First-principles data

| Formula | Space group | Functional | Result |
|---|---|---|---|
| AlGa$_{2}$O$_{12}$P$_{3}$ | #5 | GGA-PBE | mean interatomic distance between gallium and its 4 nearest neighbouring atoms 1.843 angstrom; mean interatomic distance between aluminum and its 4 nearest neighbouring atoms 1.754 angstrom |
| GaInN$_{3}$Sc | #8 | GGA-PBEsol | mean interatomic distance between gallium and its 4 nearest neighbouring atoms 1.994 angstrom; mean interatomic distance between scandium and its 4 nearest neighbouring atoms 2.091 angstrom |
| monoclinic In₄GaAlN₆ | Cm | r²SCAN | mean interatomic distance between gallium and its 4 nearest neighbouring atoms 1.956 angstrom; mean interatomic distance between indium and its 4 nearest neighbouring atoms 2.166 angstrom |
| Ga$_{4}$InP$_{2}$Sb$_{3}$ | #44 | r²SCAN | mean interatomic distance between gallium and its 4 nearest neighbouring atoms 2.557 angstrom |
| monoclinic ordered InGa₀.₅Al₀.₅O₃ | Cm | GGA-PBEsol | mean interatomic distance between gallium and its 4 nearest neighbouring atoms 1.940 angstrom; mean interatomic distance between indium and its 4 nearest neighbouring atoms 2.104 angstrom |
| Al$_{2}$Ga$_{3}$InN$_{6}$ | #8 | GGA-PBE | mean interatomic distance between gallium and its 4 nearest neighbouring atoms 1.984 angstrom |
| AlB$_{3}$Ga$_{2}$N$_{6}$ | #8 | GGA-PBEsol | mean interatomic distance between gallium and its 4 nearest neighbouring atoms 1.874 angstrom; mean interatomic distance between aluminum and its 4 nearest neighbouring atoms 1.825 angstrom |
| GaInS$_{2}$ | #31 | GGA-PBEsol | mean interatomic distance between gallium and its 4 nearest neighbouring atoms 2.420 angstrom |
| As$_{3}$Ga$_{3}$InP | #6 | GGA-PBEsol | mean interatomic distance between gallium and its 4 nearest neighbouring atoms 2.438 angstrom |
| monoclinic ordered In₀.₅Al₀.₂₅Ga₀.₂₅N | Pm | LDA | mean interatomic distance between gallium and its 4 nearest neighbouring atoms 1.959 angstrom; mean interatomic distance between aluminum and its 4 nearest neighbouring atoms 1.915 angstrom |
| GaInO$_{3}$ | #8 | GGA-PBE | mean interatomic distance between gallium and its 4 nearest neighbouring atoms 1.958 angstrom |
| AlAs$_{4}$Ga$_{3}$ | #8 | LDA | mean interatomic distance between gallium and its 4 nearest neighbouring atoms 2.440 angstrom; mean interatomic distance between aluminum and its 4 nearest neighbouring atoms 2.436 angstrom |
| AlGa$_{3}$O$_{6}$ | #8 | GGA-PBEsol | mean interatomic distance between gallium and its 4 nearest neighbouring atoms 1.883 angstrom |
| Al$_{2}$GaInN$_{4}$ | #6 | GGA-PBEsol | mean interatomic distance between gallium and its 4 nearest neighbouring atoms 1.968 angstrom; mean interatomic distance between indium and its 4 nearest neighbouring atoms 2.112 angstrom |
| AlAs$_{2}$GaIn$_{2}$P$_{2}$ | #6 | GGA-PBE | mean interatomic distance between gallium and its 4 nearest neighbouring atoms 2.444 angstrom; mean interatomic distance between indium and its 4 nearest neighbouring atoms 2.613 angstrom |
| AlGa$_{5}$P$_{6}$ | #6 | GGA-PBE | mean interatomic distance between gallium and its 4 nearest neighbouring atoms 2.384 angstrom |
| AsGa$_{8}$P$_{6}$Sb | #8 | GGA-PBE | mean interatomic distance between gallium and its 4 nearest neighbouring atoms 2.436 angstrom |
| Ga2Al2P3As | Cm | GGA-PBE | mean interatomic distance between gallium and its 4 nearest neighbouring atoms 2.414 angstrom |
| As$_{2}$Ga$_{3}$InSb$_{2}$ | #42 | GGA-PBE | mean interatomic distance between gallium and its 4 nearest neighbouring atoms 2.603 angstrom |
| AlGaO$_{3}$ | #8 | GGA-PBEsol | mean interatomic distance between gallium and its 4 nearest neighbouring atoms 1.893 angstrom |
| Al2Ga2PAs2Sb | Cm | GGA-PBEsol | mean interatomic distance between gallium and its 4 nearest neighbouring atoms 2.465 angstrom; mean interatomic distance between aluminum and its 4 nearest neighbouring atoms 2.505 angstrom |
| Al$_{2}$Ga$_{2}$O$_{8}$Si | #8 | GGA-PBE | mean interatomic distance between gallium and its 4 nearest neighbouring atoms 1.905 angstrom |